First-principles data

compound & symmetry & theory & remark & result \\
\hline
Ca$_{4}$HoAl$_{15}$ & R-3m & r²SCAN & 4f moments left out & net spin moment 0.00 μB per atom \\
Zr8Ta3SbO26 & P1 & r²SCAN & - & ρ$_{calc}$ 6.67 g/cm^3; energy relative to competing phases 21 meV/atom; crystal binding energy relative to isolated atoms 7.17 eV/atom \\